Calculated properties

| compound | space group | system | expt. | functional | remark | result |
|---|---|---|---|---|---|---|
| titanium tungsten platinum silicide (TiWPt2Si4) | P4/mmm, tetragonal | neutral tungsten vacancy (V_W), 32-atom cell | - | DFT (PBEsol) | - | density of states N(E) averaged over approximately EF ± 0.4 eV 0.500 states/eV per atom |
| Ge2SiC | Pm, monoclinic | phosphorus dopant on a silicon site (P_Si) (next to 3 C), 1 in 6 | - | r2SCAN meta-GGA | doubtful: the average over energy may be far from the value at the Fermi level itself, and can even change the other way | density of states N(E) averaged over approximately EF ± 0.4 eV 0.089 states/eV per atom |
| Ca4MgAg3 intermetallic | P4/mmm, tetragonal | gold dopant on a silver site (Au_Ag) (site 2 of 3), 1 in 12 | - | DFT (PBEsol) | - | density of states N(E) averaged over approximately EF ± 0.4 eV 0.724 states/eV per atom |
| calcium gold indium silicide (Ca3AuIn3Si2) | P-62m, hexagonal | - | - | DFT (PBEsol) | - | density of states N(E) averaged over approximately EF ± 0.4 eV 0.240 states/eV per atom |
| Sr3Ir4Ga4 intermetallic | I-42m, tetragonal | silicon dopant on a gallium site (Si_Ga), 1 in 12 | - | r2SCAN meta-GGA | - | density of states N(E) averaged over approximately EF ± 0.4 eV 0.513 states/eV per atom |
| TiSnTaS6 | Cm | neutral S vacancy (next to 2 Sn and 1 Ti), 27-atom cell | - | r²SCAN-L | - | density of states N(E) averaged over approximately EF ± 0.4 eV 0.289 states/eV per atom |
| MgCu2 | P63/mmc | Mn substituting for Mg, 1 in 12 | - | HSE06 hybrid DFT | - | density of states N(E) averaged over approximately EF ± 0.4 eV 0.293 states/eV per atom; spin polarisation near the Fermi level -2.61 %; net spin magnetic moment per cell 4.847 μB; largest atomic spin magnetic moment 4.627 μB |
| NiAl5 intermetallic | I4/mcm, tetragonal | - | - | HSE06 hybrid DFT | - | density of states N(E) averaged over approximately EF ± 0.4 eV 0.231 states/eV per atom |
| Zr17ZnO18 | R3 | - | - | vdW-DF3-opt2 | - | density of states N(E) averaged over approximately EF ± 0.4 eV 0.245 states/eV per atom |
| iridium germanide (IrGe4) | P3121, trigonal | scandium dopant on an iridium site (Sc_Ir), 16.7% Sc | - | DFT-LDA | - | density of states N(E) averaged over approximately EF ± 0.4 eV 0.327 states/eV per atom |
| Heusler FeCo2Ge | Fm-3m | Pb substituting for Ge, 25% Pb | - | PBEsol+SOC | - | density of states N(E) averaged over approximately EF ± 0.4 eV 1.123 states/eV per atom; net spin magnetic moment per cell 21.59 μB; largest atomic spin magnetic moment 2.827 μB; maximum magnitude of the site-projected orbital moment 0.087 μB |
| YbBi2O4I | P4/mmm, tetragonal | - | - | HISS | - | density of states N(E) averaged over approximately EF ± 0.4 eV 0.432 states/eV per atom |
| PdPtPTe3 | C2/m, monoclinic | - | - | r²SCAN-L | - | density of states N(E) averaged over approximately EF ± 0.4 eV 0.396 states/eV per atom |
| W4Mo3C7 | P-6m2 | Hf substituting for W (site 2 of 2), 25% Hf | - | OFR2 | - | density of states N(E) averaged over approximately EF ± 0.4 eV 0.328 states/eV per atom |
| Hf2B3 | Cmcm | Ga substituting for B (site 3 of 3), 1 in 30 | - | DFT (PBEsol) | - | density of states N(E) averaged over approximately EF ± 0.4 eV 0.299 states/eV per atom |
| α-bismuth | - | beryllium at a substitutional site (Be_Bi), 1 in 32 | - | DFT (PBEsol) | doubtful: it relaxed to a cell whose proportions differ from the given one's by over 8% | density of states N(E) averaged over approximately EF ± 0.4 eV 0.338 states/eV per atom |
| antiperovskite MgCo3C | - | lithium dopant on a magnesium site (Li_Mg), 1 in 8 | - | DFT (PBEsol) | - | density of states N(E) averaged over approximately EF ± 0.4 eV 0.959 states/eV per atom; spin polarisation near the Fermi level -29.51 %; largest atomic spin magnetic moment 0.430 μB |
| tantalum molybdenum carbide (Ta3Mo3C4) | P4mm, tetragonal | neutral molybdenum vacancy (V_Mo) (site 1 of 3), 40-atom cell | - | r2SCAN meta-GGA | - | density of states N(E) averaged over approximately EF ± 0.4 eV 0.478 states/eV per atom |
| Hf5ZrRu6 intermetallic | Cmmm, orthorhombic | - | - | DFT (PBEsol) | - | density of states N(E) averaged over approximately EF ± 0.4 eV 0.285 states/eV per atom |
| AlB2-type yttrium diboride | - | rhodium dopant on an yttrium site (Rh_Y), 1 in 8 | - | DFT (PBEsol) | - | density of states N(E) averaged over approximately EF ± 0.4 eV 0.269 states/eV per atom |
| Ta5Al3 intermetallic | Fmmm, orthorhombic | scandium dopant on a tantalum site (Sc_Ta) (14-fold site), 1 in 20 | - | MS0 | - | density of states N(E) averaged over approximately EF ± 0.4 eV 0.517 states/eV per atom |
| WPt6In intermetallic | P4/mmm, tetragonal | neutral platinum vacancy (V_Pt) (next to 4 In and 8 Pt), 32-atom cell | - | HSE06 hybrid DFT | - | density of states N(E) averaged over approximately EF ± 0.4 eV 0.479 states/eV per atom |
| scandium selenide (Sc3Se) | I-4, tetragonal | - | - | LDA (VWN) | - | density of states N(E) averaged over approximately EF ± 0.4 eV 1.217 states/eV per atom |
| TiMoAlN | P-3m1 | neutral Al-on-Ti antisite, 32-atom cell | - | r2SCAN meta-GGA | - | density of states N(E) averaged over approximately EF ± 0.4 eV 0.586 states/eV per atom |
| La2RhBi4 intermetallic | P-4m2, tetragonal | - | - | DFT (PBEsol) | - | density of states N(E) averaged over approximately EF ± 0.4 eV 0.729 states/eV per atom |
| Hf5Co4Pd intermetallic | P4/mmm, tetragonal | neutral hafnium vacancy (V_Hf) (site 3 of 3), 40-atom cell | - | r²SCAN+rVV10 | - | density of states N(E) averaged over approximately EF ± 0.4 eV 0.551 states/eV per atom; spin polarisation near the Fermi level 38.64 %; net spin magnetic moment per cell 16.77 μB; largest atomic spin magnetic moment 1.547 μB |
| Mn3FeB2C2 | Pm, monoclinic | - | - | DFT-LDA | - | density of states N(E) averaged over approximately EF ± 0.4 eV 0.916 states/eV per atom; spin polarisation near the Fermi level -5.31 %; largest atomic spin magnetic moment 1.880 μB |
| niobium chromium silicide (Nb2Cr3Si) | R-3m, rhombohedral | neutral antisite chromium on the niobium sublattice (Cr_Nb), 24-atom cell | - | LAK | - | density of states N(E) averaged over approximately EF ± 0.4 eV 0.578 states/eV per atom; spin polarisation near the Fermi level 10.57 %; net spin magnetic moment per cell 1.151 μB; largest atomic spin magnetic moment 2.745 μB |
| Nb2CSe2 | P-3m1, trigonal | nitrogen dopant on a carbon site (N_C), 25% N | - | r2SCAN meta-GGA | - | density of states N(E) averaged over approximately EF ± 0.4 eV 0.241 states/eV per atom |
| Ti3RhIr8 intermetallic | P2/m, monoclinic | - | - | DFT-LDA | - | density of states N(E) averaged over approximately EF ± 0.4 eV 0.754 states/eV per atom |
| NpAl3 intermetallic | Pm-3m, cubic | - | ordered moment 1.2 μB (AuCu3 type, for Np, neutron diffraction or Mössbauer) | HSE06 hybrid DFT | not the ground state | density of states N(E) averaged over approximately EF ± 0.4 eV 0.691 states/eV per atom; spin polarisation near the Fermi level 46.39 %; largest atomic spin magnetic moment 3.179 μB |
| Ti5Zn2Ga5 intermetallic | C2/m, monoclinic | tantalum dopant on a titanium site (Ta_Ti) (next to 6 Ga, 2 Ti and 4 Zn), 20% Ta | - | AM05 | - | density of states N(E) averaged over approximately EF ± 0.4 eV 0.568 states/eV per atom |